DFT results

With DFT-HSE06, we obtain for Co at the B position (Co_B) in cubic BN (boron nitride) in #216 (charge 0, spin 1, about Cs symmetry, nucleus: B with 4 N at 1.55 to 1.58 Å, 2.59 Å from the atom with the most spin, mean of 2 alike) (remark: in a test radical the isotropic part was over 25% off the all-electron value) an isotropic ¹¹B hyperfine coupling a of 1.97 MHz and an axial ¹¹B hyperfine coupling b (A∥ = a + 2b) of 1.26 MHz.

With r2SCAN on HSE06 geometries, we obtain for a defect pair of an As vacancy and B at the Ga position (V_As–B_Ga) in ZB gallium arsenide (charge 0, spin 1/2, about Cs symmetry, nucleus: B with 3 As at 2.06 to 2.07 Å, part of the defect and with the most spin) (remark: this charge is never the stable one; in a test radical the isotropic part was over 25% off the all-electron value) an isotropic ¹¹B hyperfine coupling a of 168 MHz and an axial ¹¹B hyperfine coupling b (A∥ = a + 2b) of 32.3 MHz.